Relaxed structures from a DFT study of Mn substituting for Ru at the coincidence interface of RuAl(110) with Ti(0001)

They can include metastable forms and reference structures, such as a clean host or a free molecule. Learned potentials proposed many of the starting structures, and made any amorphous part.

A periodic cell (Al60MnRu59Ti72, net moment 3.4 μB), relaxed in r2SCAN with the first 38 atoms held:
192
Lattice="8.9482 4.2182 0 -2.9827 12.6547 0 -0.1492 -0.9537 22.2344" pbc="T T T"
Ti 2.856 1.254 19.24
Ti 2.778 13.701 19.25
Ti -0.05 1.439 19.283
Ti -1.22 3.969 19.327
Ti 4.975 8.47 19.323
Ti 6.72 10.925 19.283
Ti 3.974 11.203 19.319
Ti 5.659 13.474 19.33
Ti 6.041 5.853 19.366
Ti 3.259 6.085 19.406
Ti 0.498 6.358 19.377
Ti 2.273 8.807 19.404
Ti -0.477 9.043 19.405
Ti 7.348 3.346 19.546
Ti 4.458 3.516 19.536
Ti 1.592 3.727 19.467
Ti 1.17 11.446 19.471
Ti -1.696 11.624 19.53
Ru 5.856 7.551 21.419
Ru 5.816 11.782 21.43
Ru -0.094 3.385 21.458
Ru 2.894 3.369 21.535
Ru -0.136 7.584 21.454
Ru 2.866 7.565 21.456
Ru -0.166 11.747 21.544
Ru 2.815 11.728 21.479
Ru -0.139 -0.886 21.566
Ru 5.859 3.344 21.566
Al 1.38 1.241 21.705
Al 4.337 1.221 21.696
Al -1.605 5.46 21.748
Al 4.301 13.88 21.736
Al 4.407 5.44 21.793
Al 7.379 5.45 21.752
Al 1.424 5.458 21.792
Al -1.681 9.682 21.786
Al 1.304 9.677 21.804
Al 4.324 9.673 21.759
Ru 0.039 2.193 1.521
Ru 3.005 2.188 1.505
Al 1.526 4.299 1.514
Al 4.506 4.291 1.538
Al 7.475 4.293 1.544
Ru 0.027 6.407 1.541
Ru 6.012 6.411 1.549
Al -1.496 8.51 1.481
Al 1.517 8.514 1.495
Al 4.501 8.516 1.486
Al 7.506 8.519 1.477
Ru 5.987 10.62 1.534
Al -1.476 12.733 1.538
Al 1.504 12.728 1.517
Al 4.48 12.725 1.496
Ru 2.99 14.827 1.515
Ru 5.96 14.834 1.54
Ru 3.024 6.403 1.561
Ru 0 10.619 1.565
Ru 3 10.624 1.553
Ru 0.018 0.075 3.628
Al 1.523 2.186 3.648
Al 4.492 2.184 3.648
Ru 0.036 4.298 3.617
Ru 3.01 4.298 3.634
Ru 5.986 4.293 3.634
Ru -0.001 8.513 3.581
Ru 3.008 8.515 3.605
Ru 6.014 8.517 3.577
Ru 0.021 12.727 3.627
Ru 3 12.724 3.627
Ru 5.976 12.726 3.613
Al -1.464 6.404 3.668
Al 1.521 6.408 3.679
Al 4.503 6.407 3.679
Al 7.497 6.403 3.661
Al -1.488 10.622 3.674
Al 1.513 10.618 3.684
Al 4.493 10.619 3.679
Al 4.483 14.836 3.661
Al 1.449 8.517 5.629
Al 4.567 8.519 5.626
Al 1.531 4.314 5.737
Al 4.496 4.31 5.748
Al 7.477 4.296 5.739
Al -1.465 8.515 5.717
Al 7.491 8.52 5.71
Al -1.482 12.733 5.725
Al 1.51 12.718 5.726
Al 4.491 12.719 5.727
Ru 0.032 2.193 5.756
Ru 3.008 2.193 5.754
Ru 0.028 6.411 5.776
Ru 5.999 6.407 5.759
Ru 3.011 6.484 5.838
Ru 3.003 10.548 5.848
Ru 0.01 10.622 5.776
Ru 5.998 10.629 5.773
Ru 2.999 14.84 5.76
Ru 5.979 14.838 5.77
Al 1.509 2.2 7.847
Al 7.48 6.398 7.85
Mn 3.006 8.514 7.76
Ru 5.93 8.515 7.817
Ru 2.992 12.734 7.836
Ru -0.013 12.753 7.846
Ru 0.01 0.07 7.868
Al 4.488 2.194 7.852
Ru 0.019 4.285 7.851
Ru 3.017 4.308 7.882
Ru 6.002 4.274 7.888
Al 1.475 6.344 7.905
Al 4.558 6.342 7.881
Al -1.455 6.41 7.889
Ru 0.108 8.521 7.859
Al -1.465 10.63 7.897
Al 1.453 10.693 7.906
Al 4.558 10.694 7.893
Ru 6.019 12.755 7.852
Al 4.496 14.832 7.872
Al 7.512 8.498 9.828
Al 4.447 12.732 9.829
Al 1.45 12.762 9.829
Al 1.563 4.306 9.892
Al 4.507 4.312 9.929
Al 7.476 4.283 9.928
Al -1.454 8.509 9.865
Al 1.486 8.515 9.941
Al 4.614 8.516 9.877
Al -1.521 12.74 9.882
Ru 0.032 2.201 10.062
Ru 2.986 2.196 10.065
Ru 6.027 6.423 10.082
Ru 3.049 6.515 10.082
Ru 2.986 10.607 10.119
Ru 2.972 14.814 10.085
Ru 0.044 6.372 10.189
Ru 0.011 10.65 10.218
Ru 5.999 10.623 10.162
Ru 5.964 14.794 10.155
Ti 4.404 2.026 12.092
Ti 1.506 2.201 12.08
Ti 7.569 6.567 12.102
Ti 4.291 14.471 12.14
Ti 4.707 6.752 12.168
Ti 6.357 9.16 12.232
Ti 3.601 9.378 12.212
Ti 5.407 11.861 12.243
Ti 2.634 12.1 12.184
Ti 0.202 4.726 12.284
Ti 1.909 6.974 12.303
Ti -0.816 7.304 12.336
Ti 0.919 9.756 12.349
Ti -1.835 10.028 12.282
Ti -0.155 12.359 12.264
Ti -0.038 -0.113 12.353
Ti 5.994 4.29 12.382
Ti 3.096 4.496 12.374
Ti 2.884 1.301 14.515
Ti 0.05 1.521 14.534
Ti 3.87 11.07 14.535
Ti 5.553 13.461 14.542
Ti 2.744 13.702 14.495
Ti 7.389 3.368 14.635
Ti 1.674 3.812 14.62
Ti -1.152 4.03 14.589
Ti 6.176 5.943 14.563
Ti 3.366 6.144 14.612
Ti 0.549 6.356 14.642
Ti 4.995 8.465 14.588
Ti 2.209 8.687 14.625
Ti -0.597 8.96 14.611
Ti 6.677 10.821 14.595
Ti 1.098 11.366 14.615
Ti -1.693 11.587 14.636
Ti 4.531 3.591 14.651
Ti 4.334 1.956 16.974
Ti 1.47 2.181 16.988
Ti 7.585 6.614 16.99
Ti 4.797 6.862 17.018
Ti -0.787 7.388 17.024
Ti 6.472 9.25 17.022
Ti 3.677 9.51 17
Ti 0.885 9.741 17.043
Ti -1.918 9.951 17.04
Ti 5.329 11.848 16.972
Ti 2.521 12.057 17.009
Ti 4.202 14.397 17.001
Ti -0.133 -0.19 17.095
Ti 5.977 4.256 17.115
Ti 3.145 4.494 17.118
Ti 0.335 4.758 17.079
Ti 2.01 7.129 17.065
Ti -0.294 12.258 17.065

A periodic cell (Al60MnRu59Ti72, net moment 3.4 μB), relaxed in r2SCAN with the first 38 atoms held:
192
Lattice="8.9482 4.2182 0 -2.9827 12.6547 0 -0.1492 -0.9537 22.2344" pbc="T T T"
Ti 2.856 1.254 19.24
Ti 2.778 13.701 19.25
Ti -0.05 1.439 19.283
Ti -1.22 3.969 19.327
Ti 4.975 8.47 19.323
Ti 6.72 10.925 19.283
Ti 3.974 11.203 19.319
Ti 5.659 13.474 19.33
Ti 6.041 5.853 19.366
Ti 3.259 6.085 19.406
Ti 0.498 6.358 19.377
Ti 2.273 8.807 19.404
Ti -0.477 9.043 19.405
Ti 7.348 3.346 19.546
Ti 4.458 3.516 19.536
Ti 1.592 3.727 19.467
Ti 1.17 11.446 19.471
Ti -1.696 11.624 19.53
Ru 5.856 7.551 21.419
Ru 5.816 11.782 21.43
Ru -0.094 3.385 21.458
Ru 2.894 3.369 21.535
Ru -0.136 7.584 21.454
Ru 2.866 7.565 21.456
Ru -0.166 11.747 21.544
Ru 2.815 11.728 21.479
Ru -0.139 -0.886 21.566
Ru 5.859 3.344 21.566
Al 1.38 1.241 21.705
Al 4.337 1.221 21.696
Al -1.605 5.46 21.748
Al 4.301 13.88 21.736
Al 4.407 5.44 21.793
Al 7.379 5.45 21.752
Al 1.424 5.458 21.792
Al -1.681 9.682 21.786
Al 1.304 9.677 21.804
Al 4.324 9.673 21.759
Ru 0.037 2.19 1.522
Ru 3.004 2.187 1.504
Al 1.52 4.296 1.512
Al 4.509 4.292 1.536
Al 7.478 4.293 1.547
Ru 0.025 6.402 1.542
Ru 6.011 6.412 1.548
Al -1.489 8.507 1.488
Al 1.524 8.511 1.488
Al 4.508 8.514 1.496
Al 7.493 8.515 1.493
Ru 5.988 10.614 1.534
Al -1.481 12.73 1.541
Al 1.49 12.726 1.502
Al 4.486 12.724 1.485
Ru 2.989 14.829 1.516
Ru 5.961 14.832 1.542
Ru 3.025 6.401 1.56
Ru -0.002 10.615 1.564
Ru 3.002 10.619 1.554
Ru 0.017 0.067 3.64
Al 1.517 2.181 3.649
Al 4.487 2.182 3.647
Ru 0.026 4.294 3.617
Ru 3.009 4.29 3.623
Ru 5.991 4.288 3.635
Ru 0.036 8.502 3.58
Ru 3.012 8.508 3.612
Ru 5.995 8.517 3.619
Ru 0.012 12.723 3.626
Ru 2.981 12.722 3.585
Ru 5.98 12.721 3.604
Al -1.471 6.4 3.676
Al 1.52 6.397 3.67
Al 4.51 6.402 3.673
Al 7.49 6.401 3.662
Al -1.489 10.611 3.682
Al 1.506 10.613 3.676
Al 4.501 10.616 3.681
Al 4.488 14.831 3.666
Al -1.408 8.507 5.63
Al 4.428 12.724 5.628
Al 1.528 4.292 5.723
Al 4.5 4.294 5.738
Al 7.48 4.279 5.75
Al 1.506 8.51 5.714
Al 4.503 8.524 5.723
Al 7.487 8.525 5.722
Al -1.484 12.712 5.74
Al 1.507 12.724 5.714
Ru 0.024 2.18 5.757
Ru 3.001 2.181 5.754
Ru 0.035 6.401 5.774
Ru 3.012 6.406 5.769
Ru 5.995 6.407 5.764
Ru 0.017 10.614 5.777
Ru 2.996 10.612 5.775
Ru 5.991 10.694 5.849
Ru 2.995 14.839 5.756
Ru 5.98 14.76 5.837
Al 1.524 2.168 7.846
Al 4.501 2.189 7.848
Ru 0.061 4.269 7.846
Ru 2.971 8.484 7.845
Ru 6.002 8.506 7.833
Ru 3.067 12.724 7.821
Mn 5.984 12.73 7.761
Ru 0.015 0.06 7.881
Ru 3.022 4.297 7.869
Ru 5.978 4.315 7.888
Al -1.406 6.328 7.902
Al 1.512 6.39 7.897
Al 4.496 6.408 7.877
Al 7.491 6.393 7.855
Ru -0.064 8.502 7.856
Al 4.437 10.543 7.895
Al 1.502 10.61 7.894
Al -1.427 10.678 7.903
Ru 0.031 12.737 7.85
Al 4.435 14.9 7.877
Al 4.542 8.492 9.822
Al 7.547 8.471 9.828
Al 1.485 12.737 9.829
Al 1.572 4.281 9.885
Al 4.503 4.303 9.929
Al 7.473 4.273 9.929
Al -1.446 8.488 9.936
Al 1.495 8.493 9.864
Al -1.514 12.713 9.889
Al 4.379 12.706 9.885
Ru 0.044 2.177 10.066
Ru 2.996 2.173 10.061
Ru 6.024 6.432 10.091
Ru 6 10.601 10.125
Ru 5.95 14.721 10.079
Ru 2.97 14.823 10.077
Ru 0.034 6.36 10.201
Ru 3.035 6.443 10.158
Ru 0.001 10.64 10.196
Ru 2.986 10.588 10.165
Ti 4.405 2.039 12.091
Ti 1.514 2.193 12.082
Ti 7.571 6.585 12.1
Ti 4.296 14.49 12.142
Ti 4.714 6.772 12.172
Ti 6.359 9.188 12.18
Ti 3.616 9.414 12.231
Ti 5.435 11.903 12.226
Ti 2.644 12.138 12.235
Ti 0.218 4.731 12.276
Ti 1.918 7.014 12.321
Ti 0.922 9.755 12.312
Ti -1.836 10.057 12.266
Ti -0.138 12.359 12.268
Ti -0.045 -0.104 12.366
Ti 6.002 4.3 12.386
Ti 3.094 4.513 12.369
Ti -0.816 7.291 12.362
Ti 2.894 1.304 14.513
Ti 0.05 1.532 14.533
Ti 5.558 13.468 14.53
Ti 2.746 13.726 14.501
Ti 7.393 3.377 14.642
Ti 4.531 3.6 14.648
Ti 1.677 3.814 14.62
Ti -1.151 4.049 14.575
Ti 6.18 5.95 14.568
Ti 3.373 6.157 14.619
Ti 5.009 8.471 14.585
Ti 2.209 8.705 14.623
Ti -0.591 8.976 14.597
Ti 6.668 10.822 14.592
Ti 3.889 11.094 14.553
Ti 1.1 11.356 14.611
Ti -1.691 11.603 14.635
Ti 0.564 6.359 14.654
Ti 4.335 1.963 16.978
Ti 1.472 2.183 16.988
Ti 7.586 6.62 16.987
Ti 4.8 6.865 17.023
Ti -0.787 7.392 17.023
Ti 6.474 9.254 17.016
Ti 3.68 9.512 16.997
Ti 0.886 9.743 17.041
Ti -1.916 9.957 17.036
Ti 5.332 11.854 16.975
Ti 2.519 12.057 17.015
Ti 4.207 14.398 17.001
Ti -0.131 -0.185 17.098
Ti 5.977 4.259 17.117
Ti 3.145 4.498 17.119
Ti 0.336 4.759 17.078
Ti 2.012 7.134 17.07
Ti -0.289 12.26 17.064

A periodic cell (Al60MnRu59Ti72, net moment 3.4 μB), relaxed in r2SCAN with the first 38 atoms held:
192
Lattice="8.9482 4.2182 0 -2.9827 12.6547 0 -0.1492 -0.9537 22.2344" pbc="T T T"
Ti 2.856 1.254 19.24
Ti 2.778 13.701 19.25
Ti -0.05 1.439 19.283
Ti -1.22 3.969 19.327
Ti 4.975 8.47 19.323
Ti 6.72 10.925 19.283
Ti 3.974 11.203 19.319
Ti 5.659 13.474 19.33
Ti 6.041 5.853 19.366
Ti 3.259 6.085 19.406
Ti 0.498 6.358 19.377
Ti 2.273 8.807 19.404
Ti -0.477 9.043 19.405
Ti 7.348 3.346 19.546
Ti 4.458 3.516 19.536
Ti 1.592 3.727 19.467
Ti 1.17 11.446 19.471
Ti -1.696 11.624 19.53
Ru 5.856 7.551 21.419
Ru 5.816 11.782 21.43
Ru -0.094 3.385 21.458
Ru 2.894 3.369 21.535
Ru -0.136 7.584 21.454
Ru 2.866 7.565 21.456
Ru -0.166 11.747 21.544
Ru 2.815 11.728 21.479
Ru -0.139 -0.886 21.566
Ru 5.859 3.344 21.566
Al 1.38 1.241 21.705
Al 4.337 1.221 21.696
Al -1.605 5.46 21.748
Al 4.301 13.88 21.736
Al 4.407 5.44 21.793
Al 7.379 5.45 21.752
Al 1.424 5.458 21.792
Al -1.681 9.682 21.786
Al 1.304 9.677 21.804
Al 4.324 9.673 21.759
Ru 0.037 2.197 1.522
Ru 3.006 2.182 1.505
Al 1.525 4.297 1.513
Al 4.502 4.291 1.536
Al 7.483 4.294 1.544
Ru 0.026 6.4 1.541
Ru 6.013 6.407 1.547
Al -1.479 8.51 1.488
Al 1.506 8.512 1.494
Al 4.52 8.515 1.478
Al 7.494 8.518 1.493
Ru 5.99 10.622 1.533
Al -1.48 12.733 1.54
Al 1.502 12.726 1.517
Al 4.469 12.725 1.479
Ru 2.988 14.832 1.514
Ru 5.961 14.831 1.542
Ru 3.024 6.405 1.562
Ru -0.001 10.621 1.564
Ru 2.999 10.618 1.553
Ru 0.021 0.072 3.633
Al 1.52 2.183 3.648
Al 4.49 2.181 3.648
Ru 0.03 4.299 3.623
Ru 3.007 4.293 3.628
Ru 5.989 4.29 3.629
Ru 0.018 8.507 3.604
Ru 3.027 8.51 3.578
Ru 6.001 8.515 3.61
Ru 0.017 12.722 3.633
Ru 2.996 12.724 3.618
Ru 5.962 12.725 3.579
Al -1.463 6.403 3.677
Al 1.512 6.404 3.678
Al 4.513 6.4 3.671
Al 7.494 6.404 3.662
Al -1.48 10.615 3.68
Al 1.503 10.615 3.684
Al 4.497 10.617 3.672
Al 4.481 14.838 3.659
Al -1.537 8.511 5.628
Al 1.579 8.514 5.626
Al 1.52 4.309 5.734
Al 4.505 4.294 5.736
Al 7.473 4.295 5.738
Al 4.496 8.515 5.709
Al 7.497 8.529 5.723
Al -1.474 12.717 5.737
Al 1.5 12.715 5.727
Al 4.5 12.728 5.714
Ru 0.03 2.19 5.757
Ru 3.003 2.183 5.755
Ru 3.017 6.403 5.768
Ru 5.996 6.409 5.762
Ru 0.03 6.482 5.846
Ru 0.014 10.543 5.846
Ru 3.007 10.621 5.776
Ru 5.988 10.622 5.775
Ru 3 14.837 5.758
Ru 5.976 14.84 5.768
Al 1.516 2.184 7.845
Mn 0.022 8.511 7.764
Ru 2.921 8.506 7.837
Ru 5.975 8.492 7.83
Ru 3.02 12.746 7.833
Ru 6.072 12.733 7.845
Ru -0.003 0.09 7.872
Al 4.5 2.176 7.85
Ru 0.043 4.299 7.852
Ru 3.036 4.277 7.872
Ru 5.991 4.293 7.882
Al -1.513 6.333 7.899
Al 1.579 6.336 7.904
Al 4.492 6.395 7.877
Al 7.481 6.41 7.853
Al 4.498 10.618 7.887
Al -1.53 10.685 7.904
Al 1.56 10.685 7.903
Ru 0.007 12.723 7.851
Al 4.502 14.844 7.874
Al 4.519 8.498 9.814
Al 7.534 8.493 9.834
Al 1.464 12.74 9.836
Al 4.47 12.727 9.822
Al 1.566 4.283 9.878
Al 4.52 4.295 9.928
Al 7.461 4.292 9.927
Al -1.536 8.497 9.936
Al 1.581 8.505 9.932
Al -1.514 12.736 9.876
Ru 0.036 2.2 10.062
Ru 2.994 2.173 10.057
Ru 0.046 6.423 10.14
Ru 6.019 6.436 10.088
Ru 0.002 10.59 10.148
Ru 2.978 14.812 10.084
Ru 3.037 6.425 10.161
Ru 2.992 10.641 10.17
Ru 5.995 10.57 10.166
Ru 5.963 14.812 10.161
Ti 4.399 2.021 12.086
Ti 1.511 2.199 12.082
Ti 7.573 6.585 12.096
Ti 4.291 14.489 12.148
Ti 4.712 6.755 12.172
Ti 6.35 9.164 12.216
Ti 3.618 9.405 12.235
Ti 5.408 11.88 12.248
Ti 2.646 12.129 12.223
Ti 0.222 4.745 12.264
Ti 1.924 7.014 12.345
Ti -0.823 7.28 12.323
Ti 0.917 9.759 12.3
Ti -1.848 10.021 12.312
Ti -0.161 12.335 12.255
Ti -0.04 -0.106 12.351
Ti 6.002 4.295 12.389
Ti 3.092 4.508 12.364
Ti 2.887 1.293 14.502
Ti 0.048 1.525 14.534
Ti 5.543 13.459 14.546
Ti 2.741 13.719 14.507
Ti 7.396 3.372 14.642
Ti 4.525 3.59 14.641
Ti 1.675 3.815 14.613
Ti -1.143 4.042 14.576
Ti 6.181 5.95 14.565
Ti 3.376 6.145 14.624
Ti 0.55 6.352 14.646
Ti 4.997 8.46 14.589
Ti 2.207 8.712 14.634
Ti -0.583 8.952 14.595
Ti 6.673 10.828 14.591
Ti 3.884 11.08 14.558
Ti 1.088 11.353 14.602
Ti -1.694 11.599 14.64
Ti 4.332 1.961 16.978
Ti 1.47 2.181 16.985
Ti 7.586 6.617 16.988
Ti 4.798 6.863 17.024
Ti -0.786 7.39 17.021
Ti 6.474 9.252 17.016
Ti 3.679 9.509 17.004
Ti 0.883 9.745 17.04
Ti -1.916 9.953 17.041
Ti 5.331 11.85 16.98
Ti 2.518 12.056 17.009
Ti 4.204 14.398 17.004
Ti -0.133 -0.187 17.097
Ti 5.975 4.257 17.115
Ti 3.144 4.495 17.118
Ti 0.337 4.758 17.076
Ti 2.008 7.132 17.069
Ti -0.291 12.261 17.064

A slab (Al60MnRu59Ti72, net moment 24.4 μB), relaxed in r2SCAN with the first 38 atoms held:
192
Lattice="8.9482 4.2182 0 -2.9827 12.6547 0 0 0 32.91" pbc="T T F"
Ti -0.05 1.439 13.501
Ti 7.728 8.187 13.545
Ti 4.975 8.47 13.54
Ti 6.72 10.925 13.5
Ti 3.974 11.203 13.536
Ti 5.659 13.474 13.548
Ti 2.778 13.701 13.467
Ti -0.127 13.909 13.457
Ti 6.041 5.853 13.583
Ti 3.259 6.085 13.623
Ti 0.498 6.358 13.594
Ti 2.273 8.807 13.621
Ti -0.477 9.043 13.622
Ti 1.592 3.727 13.684
Ti 1.17 11.446 13.688
Ti -1.696 11.624 13.747
Ti 4.458 3.516 13.753
Ti 4.365 16.001 13.763
Ru 5.856 7.551 15.637
Ru 5.816 11.782 15.647
Ru -0.094 3.385 15.675
Ru -0.136 7.584 15.672
Ru 2.866 7.565 15.673
Ru 2.815 11.728 15.696
Ru 5.859 3.344 15.783
Ru 2.894 3.369 15.753
Ru -0.166 11.747 15.761
Ru 5.826 15.987 15.783
Al 1.38 1.241 15.922
Al 1.354 13.876 15.913
Al 4.407 5.44 16.011
Al 7.379 5.45 15.969
Al 1.424 5.458 16.01
Al -1.681 9.682 16.003
Al 1.304 9.677 16.021
Al 4.324 9.673 15.977
Al 7.343 9.678 15.965
Al 4.301 13.88 15.953
Ti 1.522 2.216 6.513
Ti 7.65 6.654 6.512
Ti 4.835 6.884 6.53
Ti 2.028 7.129 6.535
Ti -0.781 7.37 6.515
Ti 6.499 9.226 6.527
Ti 3.687 9.458 6.524
Ti 0.886 9.705 6.537
Ti -1.924 9.945 6.522
Ti 5.343 11.823 6.499
Ti 2.515 12.055 6.51
Ti -0.302 12.281 6.54
Ti 4.194 14.403 6.515
Ti 1.361 14.642 6.521
Ti 6.004 4.299 6.556
Ti 3.188 4.545 6.561
Ti 0.371 4.782 6.551
Ti 5.835 16.72 6.557
Ti 6.714 10.847 8.742
Ti 3.893 11.081 8.739
Ti 5.57 13.436 8.745
Ti 2.75 13.667 8.739
Ti 0.083 1.475 8.753
Ti 4.557 3.588 8.815
Ti 1.744 3.808 8.802
Ti 6.209 5.922 8.766
Ti 3.385 6.159 8.787
Ti 0.577 6.394 8.778
Ti 7.872 8.255 8.78
Ti 5.057 8.495 8.782
Ti 2.244 8.733 8.796
Ti -0.568 8.974 8.778
Ti 1.078 11.317 8.781
Ti -1.74 11.543 8.807
Ti -0.081 13.899 8.751
Ti 4.385 16.003 8.817
Ti 1.464 2.201 11.226
Ti 7.581 6.623 11.224
Ti 4.797 6.872 11.242
Ti -0.785 7.394 11.221
Ti 6.481 9.266 11.24
Ti 3.68 9.513 11.232
Ti 5.329 11.851 11.189
Ti 2.504 12.054 11.225
Ti 4.215 14.4 11.23
Ti 1.353 14.635 11.217
Ti 5.976 4.262 11.32
Ti 3.154 4.509 11.322
Ti 0.35 4.78 11.288
Ti 2.008 7.141 11.266
Ti 0.89 9.744 11.263
Ti -1.911 9.949 11.252
Ti -0.301 12.255 11.272
Ti 5.83 16.687 11.301
Al 7.343 7.564 17.947
Ru -0.112 1.242 17.974
Al 1.373 3.344 17.97
Al 4.354 3.337 17.991
Ru -0.125 5.448 17.988
Ru 2.872 5.449 18.013
Ru 5.861 5.455 17.999
Al -1.632 7.555 17.955
Al 1.359 7.558 17.962
Al 4.354 7.562 17.951
Ru -0.149 9.663 18.01
Ru 2.85 9.665 18.001
Ru 5.84 9.667 17.978
Al -1.625 11.777 17.995
Al 1.353 11.772 17.973
Al 4.332 11.77 17.953
Ru -0.127 13.886 17.955
Ru 2.839 13.875 17.963
Ru 5.814 13.877 17.992
Al 4.35 15.993 17.998
Al 1.373 1.232 20.096
Ru -0.126 3.343 20.082
Ru 2.857 3.337 20.091
Ru 5.838 3.34 20.09
Al 1.361 5.45 20.113
Al 4.353 5.45 20.115
Al 7.346 5.451 20.106
Ru -0.133 7.551 20.081
Ru 2.855 7.558 20.079
Ru 5.844 7.558 20.072
Al -1.622 9.664 20.115
Al 1.349 9.663 20.115
Al 4.358 9.665 20.098
Al 7.329 9.668 20.107
Ru -0.128 11.779 20.094
Ru 2.847 11.771 20.086
Ru 5.834 11.776 20.079
Al 1.359 13.884 20.094
Al 4.324 13.882 20.093
Ru 5.84 15.994 20.096
Ru -0.115 1.233 22.212
Al 1.362 3.342 22.194
Al 4.346 3.343 22.196
Ru -0.133 5.448 22.222
Ru 2.847 5.451 22.216
Ru 5.842 5.452 22.207
Al -1.614 7.562 22.206
Al 1.349 7.561 22.203
Al 4.351 7.555 22.182
Al 7.331 7.557 22.189
Ru -0.13 9.666 22.228
Ru 2.869 9.664 22.189
Ru 5.843 9.666 22.217
Al -1.605 11.774 22.212
Al 1.354 11.772 22.212
Al 4.345 11.776 22.188
Ru -0.124 13.889 22.217
Ru 2.846 13.887 22.214
Ru 5.819 13.887 22.188
Al 4.345 15.999 22.193
Al -1.681 9.668 24.241
Al 1.421 9.668 24.242
Al 1.37 1.234 24.328
Ru -0.13 3.343 24.291
Ru 2.858 3.342 24.291
Ru 5.844 3.345 24.289
Al 1.357 5.45 24.331
Al 4.351 5.446 24.303
Al 7.328 5.457 24.301
Ru 2.855 7.548 24.283
Ru 5.832 7.558 24.285
Al 4.331 9.665 24.317
Al 7.318 9.67 24.34
Ru 2.861 11.782 24.289
Ru 5.829 11.771 24.288
Al 1.374 13.886 24.337
Al 4.359 13.889 24.315
Ru 5.837 16.007 24.289
Ru -0.131 7.601 24.392
Ru -0.127 11.736 24.397
Ru -0.164 1.289 26.411
Al 1.364 3.342 26.39
Al 4.38 3.32 26.384
Ru -0.138 5.429 26.426
Ru 2.892 5.395 26.412
Ru 5.839 5.451 26.401
Al 1.451 7.448 26.394
Al -1.719 7.454 26.396
Al 4.316 7.536 26.373
Al 7.295 7.582 26.381
Ru 5.769 9.632 26.427
Ru 2.762 9.663 26.402
Al 4.345 11.778 26.378
Al -1.709 11.89 26.4
Al 1.463 11.883 26.399
Ru -0.119 13.909 26.423
Ru 2.921 13.922 26.425
Ru 5.93 13.891 26.402
Al 4.376 16.018 26.379
Mn -0.13 9.668 26.463
